According to PET-OMAD-S (machine-learned potential), Hg1 P2 (Pna21) has a polycrystalline shear modulus in the Voigt-Reuss-Hill approximation of 30.71 GPa, a VRH Young's modulus of 79.05 GPa, an isotropic Poisson ratio (VRH) of 0.287, a polycrystalline longitudinal sound velocity of 3.998 km/s, a transverse acoustic velocity vT in polycrystalline form of 2.185 km/s and a Debye temperature (elastic) of 256.6 K. According to MACE-MPA-0 (machine-learned potential), HfZrIn (P4/nmm) has a polycrystalline shear modulus in the Voigt-Reuss-Hill approximation of 27.87 GPa, a VRH Young's modulus of 76.20 GPa, a C11 of 114.7 GPa, a C12 of 100.5 GPa, a C13 of 62.70 GPa and a C33 of 182.6 GPa. At the PBEsol level, In2PSb (Pmn21) shows a polycrystalline shear modulus in the Voigt-Reuss-Hill approximation of 24.13 GPa, a VRH Young's modulus of 62.69 GPa, an isotropic Poisson ratio (VRH) of 0.299, an estimated Vickers hardness (empirical correlation) of 3.644 GPa, a polycrystalline longitudinal sound velocity of 3.964 km/s and a transverse acoustic velocity vT in polycrystalline form of 2.123 km/s. At the PET-OMat-S (machine-learned potential) level, Bi1 Cu1 Pb1 (F-43m) shows a polycrystalline shear modulus in the Voigt-Reuss-Hill approximation of 10.85 GPa, a VRH Young's modulus of 30.49 GPa, a C11 of 93.63 GPa, a C12 of 33.41 GPa, a C44 of 4.57 GPa and an isotropic Poisson ratio (VRH) of 0.405. At the PET-OMAD-S (machine-learned potential) level, Hf1 W3 (P4/mmm) shows a polycrystalline shear modulus in the Voigt-Reuss-Hill approximation of 74.04 GPa, a VRH Young's modulus of 200.6 GPa, a C11 of 330.4 GPa, a C12 of 181.8 GPa, a C13 of 180.9 GPa and a C33 of 325.8 GPa. According to MACE-MPA-0+D3(BJ) (machine-learned potential), CaCdSn3O8 (Cm) has a polycrystalline shear modulus in the Voigt-Reuss-Hill approximation of 41.01 GPa, a VRH Young's modulus of 110.0 GPa, an isotropic Poisson ratio (VRH) of 0.342, a polycrystalline longitudinal sound velocity of 5.402 km/s, a transverse acoustic velocity vT in polycrystalline form of 2.649 km/s and a Debye temperature (elastic) of 368.2 K. At the PET-OMAD-S (machine-learned potential) level, Ir2 Mg1 Ti1 (Fm-3m) shows a polycrystalline shear modulus in the Voigt-Reuss-Hill approximation of 106.4 GPa, a VRH Young's modulus of 271.8 GPa, a C11 of 315.3 GPa, a C12 of 147.1 GPa, a C44 of 124.6 GPa and an isotropic Poisson ratio (VRH) of 0.277. According to SevenNet-0 (machine-learned potential), Hf1 O7 Si2 Sn1 (C2) has a polycrystalline shear modulus in the Voigt-Reuss-Hill approximation of 57.55 GPa, a VRH Young's modulus of 148.8 GPa, an isotropic Poisson ratio (VRH) of 0.293, a polycrystalline longitudinal sound velocity of 6.031 km/s, a transverse acoustic velocity vT in polycrystalline form of 3.265 km/s and a Debye temperature (elastic) of 461.2 K. At the PET-OMat-S (machine-learned potential) level, Al1 H6 Ti1 (R-3) (remark: doubtful: it relaxed to a cell whose proportions differ from the given one's by over 8%) shows a polycrystalline shear modulus in the Voigt-Reuss-Hill approximation of 18.52 GPa, a VRH Young's modulus of 47.02 GPa, a C11 of 51.30 GPa, a C12 of 10.33 GPa, a C13 of 29.53 GPa and a C33 of 92.96 GPa. According to MACE-MPA-0 (machine-learned potential), Y2Ru3Cu (R-3m) has a polycrystalline shear modulus in the Voigt-Reuss-Hill approximation of 41.86 GPa, a VRH Young's modulus of 114.4 GPa, a C11 of 229.5 GPa, a C12 of 151.0 GPa, a C13 of 93.60 GPa and a C33 of 180.5 GPa. At the PET-OMat-S (machine-learned potential) level, Cd4 Hg1 S2 Se3 (R3m) shows a polycrystalline shear modulus in the Voigt-Reuss-Hill approximation of 15.40 GPa, a VRH Young's modulus of 41.61 GPa, a C11 of 71.97 GPa, a C12 of 35.84 GPa, a C13 of 31.57 GPa and a C33 of 77.61 GPa. According to PET-OMAD-S (machine-learned potential), As1 Ba1 Li1 (P-6m2) has a polycrystalline shear modulus in the Voigt-Reuss-Hill approximation of 20.50 GPa, a VRH Young's modulus of 51.46 GPa, a C11 of 69.21 GPa, a C12 of 21.81 GPa, a C13 of 17.22 GPa and a C33 of 64.90 GPa.